Simulation summary

formula  symmetry  case  method  result
CrVO3  R32  double counting: following, kelvin: 600  PBEsol+DMFT at 600 K, paramagnetic  PM-phase electronic gap within DMFT 0.8 eV; largest long-time local moment (z component, paramagnetic DMFT) 2.9 μ_B; maximum root-mean-square z component of the instantaneous local moment in DMFT 3.03 μ_B
PaRh₃B  #221  -  r2SCAN  net magnetization 0.18 μB/atom
SrAgTeCl  #129  -  HSE06  calculated bandgap energy 2.38 eV
KMgBr₃  #62  -  DD-RSH-CAM with spin-orbit coupling  calculated bandgap energy 6.30 eV